RhCp(cod)/NH3 thermal ALD process for Rh on Rh(111), doses: 10 Pa for 2 s then 100 Pa for 10 s, with 5 s purges, cod: 1,5-cyclooctadiene by a mean-field microkinetic model on r²SCAN+rVV10//rev-vdW-DF2 (worse than guessing on published processes) (remark: this model missed its lab check; the model has no sink for the precursor's carbon, so any that stays limits growth; the slab's lower magnetic state isn't used; no growth of Rh, with solid C favoured; that may be false, as this functional puts deposition too far uphill; deposition starts late, within 200 more cycles) → net number of Rh atoms deposited per unit area per cycle at 400 °C 0.00 atoms/nm²